Calculated properties

Formula; Space group; System; Method; Remark; Result
aluminium antimonide; Cmc21; neutral Al_Sb, biaxial ε∥ = -1% on (10-10), 32 atoms/cell; PBE; -; "mean radial displacement of the defect's first coordination shell (positive outward) -0.095 Å; maximum change in position of a host atom 0.134 Å"
Sc3BiO6; R3; neutral Vac_Sc (site 1 of 3), 40 atoms per supercell; PBEsol; -; "mean radial displacement of the defect's first coordination shell (positive outward) 0.216 Å; maximum change in position of a host atom 0.392 Å"
Sr2SnS4; Ama2; neutral Vac_S (3-fold site), 28 atoms per supercell; r2SCAN; doubtful: the result may have an error that comes from the set-up or the analysis; mean radial displacement of the defect's first coordination shell (positive outward) -0.364 Å
ordered W0.5Mo0.5O3; P4mm; neutral Vac_W, 32 atoms per supercell; r2SCAN; doubtful: the cell's symmetry or starting geometry may have kept it from a lower structure; "mean radial displacement of the defect's first coordination shell (positive outward) -0.401 Å; maximum change in position of a host atom 1.673 Å"
NbWMo2; Cmm2; neutral Vac_Mo (14-fold site), 36 atoms per supercell; PBE; -; "mean radial displacement of the defect's first coordination shell (positive outward) -0.012 Å; maximum change in position of a host atom 0.042 Å"
delta′-Ti2N; I41/amd; neutral N vacancy, 30-atom cell; PBE; -; "mean radial displacement of the defect's first coordination shell (positive outward) 0.022 Å; maximum change in position of a host atom 0.075 Å"
ordered In0.5Ga0.5As; P1; neutral In_Ga (site 1 of 3), 24 atoms per supercell; r2SCAN; -; "mean radial displacement of the defect's first coordination shell (positive outward) 0.120 Å; maximum change in position of a host atom 0.128 Å"
ordered SnS1.25Se0.75; Cm; neutral Vac_S (site 2 of 4), 24 atoms per supercell; PBEsol; -; "mean radial displacement of the defect's first coordination shell (positive outward) 0.072 Å; maximum change in position of a host atom 0.559 Å"
ω-zirconium; P6/mmm; neutral Vac_Zr (14-fold site), 36 atoms per supercell; PBE; -; "mean radial displacement of the defect's first coordination shell (positive outward) 0.001 Å; maximum change in position of a host atom 0.029 Å"
cubic boron monoarsenide; -; neutral B_As, 32 atoms per supercell; PBE; -; "mean radial displacement of the defect's first coordination shell (positive outward) -0.259 Å; maximum change in position of a host atom 0.259 Å"
Hf3SSe5; Cm; neutral Se vacancy (site 1 of 5), 27-atom cell; PBE+D3(BJ); -; "mean radial displacement of the defect's first coordination shell (positive outward) 0.280 Å; maximum change in position of a host atom 0.282 Å"
CoNi3Si8; Pm-3m; neutral Si vacancy, 24-atom cell; PBEsol; -; "mean radial displacement of the defect's first coordination shell (positive outward) 0.034 Å; maximum change in position of a host atom 0.082 Å"
Li2PdIn; F-43m; neutral Vac_Li (next to 4 In and 4 Li), 32 atoms per supercell; PBE; -; "mean radial displacement of the defect's first coordination shell (positive outward) -0.137 Å; maximum change in position of a host atom 0.156 Å"
AgAl; R-3m; neutral Vac_Ag, 32 atoms per supercell; PBE; -; "mean radial displacement of the defect's first coordination shell (positive outward) -0.041 Å; maximum change in position of a host atom 0.050 Å"
Cs2RbI3; I4/mmm; neutral Vac_Cs, 30 atoms per supercell; PBEsol; -; "mean radial displacement of the defect's first coordination shell (positive outward) 0.181 Å; maximum change in position of a host atom 0.243 Å"
CuSb2AlTe5; P3m1; neutral Vac_Sb (site 1 of 2), 36 atoms per supercell; PBE+D3(BJ); -; "mean radial displacement of the defect's first coordination shell (positive outward) -0.092 Å; maximum change in position of a host atom 0.198 Å"
lanthanum yttriate; P21/m; neutral Vac_La, 30 atoms per supercell; LDA; -; "mean radial displacement of the defect's first coordination shell (positive outward) 0.235 Å; maximum change in position of a host atom 0.731 Å"
ordered Sn0.5Si0.5C; P-4m2; neutral Vac_Si, 32 atoms per supercell; PBE; -; "mean radial displacement of the defect's first coordination shell (positive outward) 0.361 Å; maximum change in position of a host atom 0.363 Å"
MoSiC2; P3m1; neutral Si vacancy (site 1 of 2), 32-atom cell; r2SCAN; -; "mean radial displacement of the defect's first coordination shell (positive outward) 0.197 Å; maximum change in position of a host atom 0.235 Å"
ordered Mg0.5Zn0.5Se; P63mc; neutral Vac_Se (next to 1 Mg and 3 Zn), 32 atoms per supercell; PBE; -; "mean radial displacement of the defect's first coordination shell (positive outward) -0.073 Å; maximum change in position of a host atom 0.926 Å"
kalsilite (KAlSiO4); P63; neutral Vac_Al, 42 atoms per supercell; PBEsol; -; "mean radial displacement of the defect's first coordination shell (positive outward) 0.284 Å; maximum change in position of a host atom 0.404 Å"
Sn2Si5; R3m; neutral Vac_Si (site 1 of 10), 42 atoms per supercell; r2SCAN; -; "mean radial displacement of the defect's first coordination shell (positive outward) -0.357 Å; maximum change in position of a host atom 0.367 Å"
VTi3Si4; Pmmm; neutral Si_V, 32 atoms per supercell; PBEsol; -; "mean radial displacement of the defect's first coordination shell (positive outward) 0.021 Å; maximum change in position of a host atom 0.175 Å"
ordered Hf0.75Zr0.25N; Cm; neutral Hf_Zr, 40 atoms per supercell; PBE; -; "mean radial displacement of the defect's first coordination shell (positive outward) -0.018 Å; maximum change in position of a host atom 0.019 Å"